Computed values

crystal & symmetry & case & functional & energy of formation [eV] \\
\hline
ScY2O4 & Cmc21 & neutral oxygen vacancy, O-rich growth conditions & r2SCAN meta-GGA & 6.44 \\
HfTh2Sc15Ca6O32 & Pm & neutral oxygen vacancy, O-rich growth conditions & r2SCAN meta-GGA & 6.25 \\
CuLu2CsTeSe3 & Cmcm & neutral tellurium vacancy, Te-rich growth conditions & r²SCAN+rVV10 & 2.35 \\
W3Ti2N5 & Cm & neutral nitrogen vacancy, N-rich growth conditions & r2SCAN meta-GGA & -0.21 \\
Li3Hf9Ni3Pd5PtAl3Sn6 & Cm & neutral Ni vacancy, Ni-rich & r2SCAN meta-GGA & 2.74 \\
Zr2RhTe6 & P-3m1 & neutral zirconium vacancy, Zr-rich growth conditions & r2SCAN meta-GGA & 4.84 \\
RbSbS3 & P21 & neutral antimony vacancy, Sb-rich growth conditions & r²SCAN+rVV10 & 1.64 \\
FeAsO4 & P3121 & neutral O vacancy, O-rich & r²SCAN+U & 2.89 \\
Sn4Au4Zr3 & P-43m & neutral tin vacancy, Sn-rich growth conditions & r2SCAN meta-GGA & 3.14 \\
Cs10AgCu4Nb4SbTe20 & C2 & neutral Cu vacancy, Cu-rich & r2SCAN meta-GGA & 1.21 \\
Bi2PbS4 & R-3m & neutral bismuth vacancy, Bi-rich growth conditions & r²SCAN+rVV10 & 3.15 \\
Si3C3H4 & Imm2 & neutral Si vacancy, Si-rich & r2SCAN meta-GGA & 0.19 \\
MgNiIr & Imma & neutral Mg vacancy, Mg-rich & r2SCAN meta-GGA & 2.58 \\
Bi2Pd3S2 & I213 & neutral sulfur vacancy, S-rich growth conditions & r2SCAN meta-GGA & 1.71 \\
Al6Ga5Mg2Li11O24 & C2/m & neutral gallium vacancy, Ga-rich growth conditions & r2SCAN meta-GGA & 9.27 \\
pyrochlore Tb2Ge2O7 & - & neutral oxygen vacancy, O-rich growth conditions & r2SCAN meta-GGA & 5.46 \\
Mo2Ga3Y3O12 & Ia-3d & neutral gallium vacancy, Ga-rich growth conditions & r2SCAN meta-GGA & 1.83 \\
BiTm16Te26 & C2/m & neutral tellurium vacancy, Te-rich growth conditions & r²SCAN+rVV10 & 0.33 \\
Y5AgBi3 & P63/mcm & neutral Bi vacancy, Bi-rich & r2SCAN meta-GGA & 3.58 \\
NbTaC & P-3m1 & neutral carbon vacancy, C-rich growth conditions & r2SCAN meta-GGA & 3.36 \\
RuDyB2 & Pnma & neutral dysprosium vacancy, Dy-rich growth conditions & DFT (PBEsol) & 4.43 \\
Y8Al3N6 & P-3m1 & neutral Al vacancy, Al-rich & r2SCAN meta-GGA & 0.34 \\
ZnGeP2 & I-4 & neutral zinc vacancy, Zn-rich growth conditions & r2SCAN meta-GGA & 3.30 \\
AlIr5Mg2B2 & P4/mbm & neutral magnesium vacancy, Mg-rich growth conditions & r2SCAN meta-GGA & 3.31 \\
Ta2Ir2Ba3KO12 & Pn-3m & neutral oxygen vacancy, O-rich growth conditions & DFT (PBEsol) & 4.41 \\
Au2CuLa4As8 & P1 & neutral lanthanum vacancy, La-rich growth conditions & r2SCAN meta-GGA & 5.78 \\
Si3As & P-3m1 & neutral arsenic vacancy, As-rich growth conditions & r²SCAN+rVV10 & 3.30 \\
InBO3 & P-62c & neutral O vacancy, O-rich & r2SCAN meta-GGA & 5.55 \\
RbAgCuVS4 & Ama2 & neutral Ag vacancy, Ag-rich & r2SCAN meta-GGA & 0.94 \\
Ta16Ba13O48 & Fm-3m & neutral oxygen vacancy, O-rich growth conditions & r2SCAN meta-GGA & 6.94 \\
Zr2ZnN3 & R3m & neutral zinc vacancy, Zn-rich growth conditions & r2SCAN meta-GGA & 0.22 \\
Al3Ga32CdN36 & P3 & neutral nitrogen vacancy, N-rich growth conditions & r2SCAN meta-GGA & 0.33 \\